Computed values

dried amorphous SiO2, with strained, exposed Si and 1.4 free OH per nm², C atom (bonded to 3 H and N; one of 6 alike) of intact adsorbed SiH(NMe2)3, coverage 0.69 per nm²
functional: r²SCAN ΔSCF on r²SCAN+rVV10 geometries
remark: not checked against measurements; one small patch, and a learned potential made the glass; the surface is metastable, as it has a lower form; at best metastable, as a reacted form is lower
core-level C 1s binding-energy shift (relative to C bonded to 3 H and N in gaseous SiH(NMe2)3): 0.90 eV
initial-state part of the C 1s shift (relative to C bonded to 3 H and N in gaseous SiH(NMe2)3): 1.46 eV
final-state (screening) part of the C 1s shift (relative to C bonded to 3 H and N in gaseous SiH(NMe2)3): -0.56 eV

the reaction HCOOH* → COOH* + H* on Ru(0001) precovered with 9.8 O per nm², 1.02 nm² cell
functional: harmonic transition-state theory on rev-vdW-DF2
remark: this method missed its lab check on clean surfaces' barriers; the barrier may be too high, as the path starts above the reactants' lowest state; any barrier to entering the layer is left out
log10 of the reaction probability per collision from the gas (300 °C, if the layer doesn't block it): -5.6